Simulation summary

Calculations on the initial uptake of bis(ethylcyclopentadienyl)ruthenium after the inhibitor acetic acid (100 Pa; a full layer wherever it stays) on Cu2O(100) with 5.6 bridging OH per nm² (a model of copper's native oxide) versus methylated amorphous SiO2 (a model of SiOCH), with 2.8 Si-CH3 and 1.4 OH per nm² (precursor at 10 Pa) with transition-state theory on r2SCAN+rVV10 (no better than guessing on published processes) (remark: this method missed its lab check on sticking probabilities; first steps on ideal surfaces, not a film's selectivity; one patch of a glass that a learned potential made; the limits are for a further step that takes 1 s or no time; the slab may have a lower form; this approach missed its lab check on selectivity; uptake on oxidised Cu is rough) yield a lower limit of log10(uptake rate on oxidized Cu / uptake rate on SiOCH) at 150 °C of -4.4, a lower limit of log10(uptake rate on oxidized Cu / uptake rate on SiOCH) at 250 °C of -7.1, a lower limit of log10(uptake rate on oxidized Cu / uptake rate on SiOCH) at 350 °C of -8.7, an upper limit of log10 of the uptake rate on oxidised Cu over that on SiOCH at 150 °C of 0.4, an upper limit of log10 of the uptake rate on oxidised Cu over that on SiOCH at 250 °C of -0.6 and an upper limit of log10 of the uptake rate on oxidised Cu over that on SiOCH at 350 °C of -1.1.

Calculations on Ti_{Si} in 4H-CSi (P6₃mc, no. 186) (on the quasi-cubic site of Si, net spin 0 μB at charge 0 and 1 μB at charge -1) with HISS (remark: such values missed their lab check) yield a relaxation energy in charge state 0, from the equilibrium geometry of charge state -1 of 0.45 eV, a SHR in charge state 0, from the geometry of charge state -1 of 5.6, an effective vibrational quantum ħΩ at charge 0 along the generalized coordinate Q between charge states 0 and -1 of 75 meV, a relaxation energy in charge state -1, from the equilibrium geometry of charge state 0 of 0.44 eV, a SHR in charge state -1, from the geometry of charge state 0 of 5.7 and an effective vibrational quantum ħΩ at charge -1 along the generalized coordinate Q between charge states 0 and -1 of 72 meV.

Calculations on cleavage of hydrogen from surface-bound CH₃CHCH, with CH₂CHCH and H both staying adsorbed, on θ-CuAl₂(001) terminated by aluminum with harmonic transition-state theory on r2SCAN+rVV10//rev-vdW-DF2 (remark: the same calculation in rev-vdW-DF2 missed its lab check on barriers) yield a log10 of the forward rate constant in s⁻¹ at 200 °C of 0.8, a log10 of the forward rate constant in s⁻¹ at 300 °C of 2.9, a log10 of the forward rate constant in s⁻¹ at 400 °C of 4.4 and a base-10 logarithm of the per-site reverse rate constant in s⁻¹ at 300 °C and unit coverages of 6.5.

With CCSD(T)//ωB97X-D3(BJ), we obtain for the gas-phase formation of Hf(SiH₃)I₃ and SiH₃I from HfI₄ and Si₂H₆ by silylation (remark: not checked against measurements) a reaction enthalpy ΔHr (298 K) of 114.8 kJ mol⁻¹.

Calculations on the acid dissociation [Co(H₂PO₄)(H₂O)₅]²⁺ ⇌ [Co(HPO₄)(H₂O)₅]⁺ + H⁺ in water (ligand, in any protonation state: phosphate) with PBE0-D3(BJ)/SMD//B3LYP-D4 with 12 explicit outer waters (remark: the same calculation in ωB97M-V/SMD missed its lab check; the method's mean absolute error on like measurements is 2.2 log units; a structure keeps a stray imaginary mode) yield an acidity constant pK_a at 25 °C of -1.3.

Calculations on decomposition of adsorbed SiI(CH₃)₃ to adsorbed SiI(CH₃)₂ and adsorbed CH₃ on the Cu(111) surface with harmonic transition-state theory on rev-vdW-DF2 (remark: this method missed its lab check on barriers; only an estimate, as no saddle converged) yield a log10 of the forward rate constant in s⁻¹ at 200 °C of 0.8, a log10 of the forward rate constant in s⁻¹ at 300 °C of 2.7, a log10 of the forward rate constant in s⁻¹ at 400 °C of 4.0 and a log10 of the reaction probability per incident gas molecule at 300 °C of -7.9.

With ωB97M-V//ωB97X-D3(BJ), we obtain for gaseous W(OH)2 (name: dihydroxotungsten) (remark: a ground state's spin is unsure) an energy of the relaxed cation relative to the cation at the neutral geometry of -0.05 eV.

Calculations on Bi_{Pb} in O₆Pb₂TiZr (R3m, no. 160) (on the 3a site with 9 O neighbours at a mean 2.77 Å) with r2SCAN with HSE06 band edges + a polaron self-interaction correction (remark: a lower state may be missing; a charge may not be stable; such peaks were too low in GaN; this method missed its lab check on levels) yield an Eem (radiative h⁺ capture, initial charge 0) of 2.55 eV.